Q: What does r²SCAN give for Y<sub>2</sub>AgAl<sub>8</sub> in No. 123?
A: The density of states at the Fermi level is 0.34 per eV per atom.

Q: What does r²SCAN give for Ba<sub>3</sub>Mg<sub>4</sub>Au<sub>4</sub> in No. 217?
A: The density of states at the Fermi level is 0.63 per eV per atom.

Task: estimate the r²SCAN result for CaY2Al2 in P4/mbm.
Answer: density of states at the Fermi level 0.60 per eV per atom

Q: What does r²SCAN give for MgPd<sub>3</sub> in No. 59?
A: The density of states at the Fermi level is 0.60 per eV per atom.

Q: What does r2SCAN+rVV10 give for AuInSb2 in P2/m?
A: The density of states at the Fermi level is 0.46 per eV per atom.

Q: What does r²SCAN give for La<sub>2</sub>Zn<sub>6</sub>Si<sub>3</sub> in No. 189?
A: The density of states at the Fermi level is 0.096 per eV per atom.

Task: estimate the r²SCAN result for TaNbCrMn in F-43m.
Answer: density of states at the Fermi level 0.52 per eV per atom

Q: What does r²SCAN give for Zr10CoSb5 in I422?
A: The density of states at the Fermi level is 0.51 per eV per atom.